DFT results

LAK run on B2 cobalt aluminide (space group Pm-3m, No. 221), Zn_Co, 1 in 16 (remark: doubtful: it includes the strain energy of another functional's geometry) finished: substitution energy = 1.56 eV
PBEsol run on Sn2Te2Se, Br_Se in a sheet, 1 in 7 finished: substitution energy = -0.34 eV
r2SCAN run on Sn5Ge3Si4 (space group Pm, No. 6), In_Sn (site 5 of 5), 1 in 10 finished: substitution energy = 0.04 eV
PBEsol run on CdHg2ZnS4 (space group I-42m, No. 121), Cu_Zn, 1 in 4 finished: substitution energy = 1.54 eV
r2SCAN run on HfPd9Sn2 (space group P4/mmm), Sb substituting for Sn, 1 in 4 finished: substitution energy = 0.56 eV
HSE06 run on Sc3AsS2 (space group P-3m1), Si substituting for As, 1 in 4 finished: substitution energy = 1.53 eV
LDA run on MgScNiCu (space group F-43m, No. 216), Zr_Sc, 1 in 8 (remark: doubtful: it includes the strain energy of another functional's geometry) finished: substitution energy = 0.06 eV
OFR2 run on hafnium disilicide (HfSi2) (space group C2/c, No. 15), Pb_Si (next to 6 Hf and 2 Si), 1 in 20 (remark: doubtful: it includes the strain energy of another functional's geometry) finished: substitution energy = 2.31 eV